r²SCAN+rVV10 run on GaPO4(0001) (P3121) with an Ag(111) (Fm-3m) overlayer finished: minimum distance across the interface d_min = 2.32 Å, interface dipole = -2.26 eV
r²SCAN+rVV10 run on Zn2SnO4(001) (Imma) [spinel (100)] with a CuTe(001) (Pmmn) overlayer finished: minimum distance across the interface d_min = 2.66 Å, interface dipole = -0.565 eV
r²SCAN+rVV10 run on MgTe(10-10) (P63mc) with an Ag(111) (Fm-3m) overlayer finished: minimum distance across the interface d_min = 2.68 Å, interface dipole = -0.207 eV
r²SCAN+rVV10 run on CaSe(100) (Fm-3m) with a CrO2(100) (P42/mnm) overlayer finished: minimum distance across the interface d_min = 2.28 Å, interface dipole = 1.59 eV
r²SCAN+rVV10 run on SrMg2Bi2(0001) (P-3m1) with a Pd3Sn(111) (Pm-3m) overlayer finished: minimum distance across the interface d_min = 2.63 Å, interface dipole = 1.36 eV
r²SCAN+rVV10 run on Im-3m Na(110) on R-3m B13C2(0001) finished: minimum distance across the interface d_min = 2.47 Å
r²SCAN+rVV10 run on Pm-3m ScAl3(100) on P4/nmm BaHfN2(001), fit 2 finished: minimum distance across the interface d_min = 3.58 Å, interface dipole = 2.32 eV
r²SCAN+rVV10 run on Fm-3m Pt(111) on I4/mmm Bi2O2Se(101), fit 4 finished: minimum distance across the interface d_min = 2.25 Å, interface dipole = 1.90 eV
r²SCAN+rVV10 run on As2Se3(010) (P21/c) with a V(100) (Im-3m) overlayer, lattice match 2 finished: minimum distance across the interface d_min = 2.38 Å, interface dipole = -0.922 eV
r²SCAN+rVV10 run on NiPS3(001) (C2/m) with an Al(111) (Fm-3m) overlayer finished: minimum distance across the interface d_min = 3.26 Å, interface dipole = -0.598 eV
r²SCAN+rVV10 run on Cu2CdSiS4(110) (Pmn21) with a Ni3B(001) (Pnma) overlayer finished: minimum distance across the interface d_min = 2.12 Å, interface dipole = 0.244 eV
r²SCAN+rVV10 run on RbSmSe2(10-14) (R-3m) with an Au(111) (Fm-3m) overlayer, lattice match 2 finished: minimum distance across the interface d_min = 2.63 Å, interface dipole = 1.75 eV
r²SCAN+rVV10 run on Pm-3m TmMg(110) on Pnma La2TiO5(010), fit 2 finished: minimum distance across the interface d_min = 2.12 Å, interface dipole = 2.10 eV
r²SCAN+rVV10 run on P63/mmc TiSe(10-10) on I4/mmm Bi2O2Se(112) finished: minimum distance across the interface d_min = 2.55 Å, interface dipole = 0.0844 eV
r²SCAN+rVV10 run on Ba2Bi2O5(100) (P21/c) with a TiSi(001) (Pnma) overlayer finished: minimum distance across the interface d_min = 1.78 Å, interface dipole = 0.688 eV
r²SCAN+rVV10 run on Immm LiC(101) on Fd-3m Si(111), fit 2 finished: minimum distance across the interface d_min = 1.84 Å